[r²SCAN] C49 HfSi2: density of states within about 0.4 eV of the Fermi level = 0.241 states/eV per atom
[GGA-PBEsol] VNbS4(100) slab [Cmmm], 12.3 Å film: surface energy = 0.52 J/m²
[GGA-PBEsol] AuCuSn2(10-10) slab [P-3m1], 11.0 Å film: surface energy = 0.82 J/m²
[SevenNet-l3i5 (machine-learned potential)] WMoN2 [P3m1]: formation energy = -0.31 eV per atom
[GGA-PBEsol] MnFeNi(100) slab [I4mm], 6.1 Å film (remark: doubtful): mean distance to the nearest neighbour = 2.392 Å, distance between the film's outermost nuclei = 4.832 Å, shortest distance between two atoms = 2.297 Å
[LDA] CaCo2P2(100) slab [I4/mmm], 5.7 Å film: net magnetic moment = 0.00 μB per atom
[GGA-PBE] BiAsO4(001) slab [I4_1/a], 11.9 Å film: electron affinity = 4.85 eV
[r²SCAN] SnSi5GeC5 [Pm]: formation energy = 0.18 eV per atom
[GGA-PBE] Y3Ag2, thin film exposing the (100) face, about 8 Å thick: work function = 3.39 eV
[r2SCAN+D3(BJ)] Sb8Se5STe6 [P1] (remark: doubtful: it includes the strain energy of another functional's geometry): formation energy = -0.17 eV per atom
[r²SCAN] B6P(10-11) slab [R-3m], 9.5 Å film: surface energy = 3.51 J/m²
[r²SCAN] ScTaPt2Ga2 [Pmc2_1], neutral Ga_{Sc} center, 24-atom cell, from the pure elements: formation energy = 2.85 eV